First-principles data

## the gas-phase dissociative ionization e⁻ + SbH2I → SbH2 + I⁺ + 2 e⁻
ωB97M-V//ωB97X-D3(BJ) results
remark: not checked against measurements
thermochemical threshold energy at 0 K: 12.32 eV

## CHOH adsorbed on Mo(110) already carrying 6.2 O adatoms per square nanometre, 1.12 nm² cell
rev-vdW-DF2 results
remark: this method missed its lab check on clean surfaces
formation energy (against CH4(g), H2O(g) and H2(g)): 1.20 eV

## cyclo[C(CH(CH2)2)CHCC(CH3)(O)CHCH]* + O* → cyclo[C(CH(CH2)2)CCHC(CH3)(O)CCH]* + OH* on Ru(10-15)
RPBE//rev-vdW-DF2 results
activation barrier from the separately adsorbed reactants: 1.48 eV

## amorphous Si3N4 with 4.3×10¹⁴ cm⁻² NH2 and 4.3×10¹⁴ cm⁻² NH, reaction N-H* + MoCl5 → N-MoCl4* + HCl at a full inhibitor layer of CF3C2H4SH (bound by CF3C2H4SH + NH2* → C3H4SF3* + NH3; 3.4 per nm²), 1.16 nm² cell, gas at 10 Pa
transition-state theory on optB88-vdW//r2SCAN+rVV10 results
remark: not checked against measurements; from a constrained structure, not a true saddle; its edge-sharing tetrahedra may be unusually reactive; one patch of a glass that a learned potential made; the slab has a lower form; with estimated vibrations
log10 of the rate constant of the reaction from the adsorbed state in s⁻¹ (400 °C): 1.1

## methylated amorphous SiO2 with 2.8 Si-CH3/nm² and 1.4 OH/nm² (model of SiOCH), H2 adsorbed on a full inhibitor layer of butylphosphonic acid (bound by BuPO3H2 + OH* → PC4H10O3* + H2O; 0.7 per nm²), 1.45 nm² cell
r2SCAN+rVV10 results
remark: one patch of a glass that a learned potential made; the slab may have a lower form
shortest distance from the molecule's H to the surface's O: 2.46 Å
net Bader charge of the adsorbed molecule: 0.00 e

## orthorhombic Ta3N5, boron in an interstitial position, with the pure elements as reservoirs
rev-vdW-DF2 with HSE06 band edges results
remark: a lower state may be missing; not checked against measurements
formation energy with Fermi level in mid gap: -1.47 eV
most stable charge with Fermi level in mid gap: 3 e

## Ir(cyclo[C(CHCH3)CHCHCHCH]) adsorbed on Al/Ir-terminated IrAl(110)
rev-vdW-DF2 results
remark: this method missed its lab check
formation energy (against Ir(s), CH4(g) and H2(g)): 6.79 eV

## InAs (F-43m) at 6.25% Y occupancy of the In site (1.1×10²¹ Y atoms per cm³), periodic array of neutral dopants, at the undoped r2SCAN+rVV10 lattice, no spin-orbit coupling
TASK on r2SCAN geometries results
remark: not checked against measurements
dopant scattering potential for electrons (rms matrix element times cell volume, between states 1.03 Å⁻¹ apart and 1.19 eV from the band edge): 99 eV Å³

## one nickel atom on an unsupported 1H-WSe2 monolayer with a pair of selenium vacancies stacked directly above one another in the two faces
RPBE on r2SCAN+rVV10 geometries results
remark: not checked against measurements
barrier to pass through the sheet from where it lands: 2.15 eV

## aqueous equilibrium [CoF3(H2O)2]⁻ + F⁻ ⇌ [CoF4]²⁻ + 2 H2O
LC-ωPBE-D3(BJ)/SMD//B3LYP-D4 with no outer waters results
remark: the same calculation in ωB97M-V/SMD missed its lab check; the method's mean absolute error on like measurements is 8.8 log units
log10 of the binding constant at 25 °C: 11.0

## gas-phase reaction e + WFCl3 → WFCl2 + Cl⁺ + 2e
CCSD(T)//ωB97X-D3(BJ) results
remark: not checked against measurements
thermochemical threshold energy at 0 K: 16.60 eV

## amorphous oxide with a metal composition of In:Ga:Zn = 3:1:1, In atom (bonded to 6 O; 4.00 Å from the defect) at an O vacancy (charge 0; the missing O was bonded to 3 In and 1 Ga; nearest metals In at 2.1 Å, In at 2.1 Å, Ga at 2.2 Å, In at 2.4 Å and In at 2.6 Å)
r2SCAN results
remark: not checked against measurements; a learned potential made the glass; it may ionize in a larger cell; with the core hole its sign may differ
initial-state In 1s binding-energy shift (relative to its element's mean in the defect-free film): 0.04 eV
initial-state In 1s binding-energy shift (relative to the same atom without the defect): 0.28 eV

## surface reaction Al(CH3)2F_ads → Al(CH3)2_ads + F_ads on single-crystal Rh(111)
r2SCAN+rVV10//rev-vdW-DF2 results
remark: this method puts whole depositions too far uphill; the slab's lower magnetic state isn't used
reaction energy (each species adsorbed separately): 1.42 eV

## orthorhombic hafnium silicide (HfSi2) (Cmcm), vacancy-mediated Hf self-diffusion jump, 3.66 Å jump with fractional vector -1, 0, 0
LAK + a wind-force scattering model results
remark: the same calculation in r2SCAN missed its lab check; another atom leaves its site on the way; its sign is often wrong in transition metals
electron-wind coefficient K, the wind's effective charge times the resistivity (negative if pushed along the electron flow) (current along the jump): -167 μΩ cm

## amorphous phase of ZrSiO4, reaction Si-O + H2O → Si-OH + H-O of one molecule with one Si-O bond, at the bond with the lowest transition state found
r2SCAN on r2SCAN+rVV10 geometries results
remark: barely checked against measurements; a learned potential made the glass; probably about 0.2 eV too low, to judge by coupled cluster on molecules; the search is unsure in glasses with a metal; includes the molecule's move from another atom, where it may react more easily
activation barrier (from the molecule's lowest state beside the bond): 0.71 eV

## TiN(001)/m-HfO2(010)/TiN(001) stack with 7.5 extra O atoms per nm², O atom (bonded to 1 Ti at 1.95 Å and 2 Hf at 2.13 to 2.17 Å; 1.6 Å from the defect's centre; 1.9 Å into the monoclinic HfO2(010) from the electrode's outer plane) at an O vacancy (2.1 Å into the monoclinic HfO2(010) from the electrode's outer plane) in a stack
PBEsol ΔSCF on r2SCAN geometries results
remark: atoms' shifts narrowly missed their lab check; one small model of the interface; includes a wider rearrangement of the stack; the oxide's binding energies are probably too high
core-level O 1s binding energy (from the Fermi level, calibrated to one measured line): 530.56 eV